Computed values

Bi6MgO8(SO4)2(100) surface [#5], outermost layer O, subsurface O | r2SCAN | E_surf: 0.48 J/m^2
Ba3SnP3 [#14], Ge incorporated on the P sublattice (GeP), on the 4e position, fractional coordinates 0.34, 0.03, 0.08 | HSE06 | trap level E_t − E_v (+/0): 0.11 eV | trap depth E_c − E_t (+/0): 1.27 eV | trap level E_t − E_v (0/−): 0.48 eV | trap depth E_c − E_t (0/−): 0.89 eV
CdSnAsP [#24], Ni incorporated on the Sn sublattice (NiSn), in the growth limit that most favours this defect | r2SCAN+rVV10 with HSE06 band edges | formation energy (charge 0, Fermi level at VBM): 2.24 eV | formation energy (charge -1, Fermi level at VBM): 2.56 eV | formation energy (charge -2, Fermi level at VBM): 3.41 eV | formation energy (charge -3, Fermi level at VBM): 4.92 eV
BaSrNi4Ge2 [P-6m2], (10-10) surface, ending in half a plane of Ge over SrNi2 | r2SCAN | electron work function: 3.91 eV